{"compound": "monoclinic ZrO2", "system": "complex formed by a Ga substitutional on Zr and a Ge substitutional on Zr, charge 0, spin 1/2, about C1 symmetry, nucleus: Zr with 7 O at 2.07 to 2.24 Å, 3.89 Å from the atom with the most spin", "method": "DFT-HSE06", "remark": "a lower, rearranged state exists", "e²qQ/h (⁹¹Zr) [MHz]": -31.1, "EFG asymmetry parameter η": 0.60, "Voronoi spin population of the atom [electrons]": 0.000, "integrated d spin density inside the atomic PAW sphere [electrons]": -0.001}